We ran r2SCAN+U on VPuCsCl6 [P312, no. 149] and found that its V/N is 35.0 Å^3/atom. We ran r2SCAN meta-GGA on Ce2MgNi2 [P4/mbm] and found that its V/N is 20.4 Å^3/atom.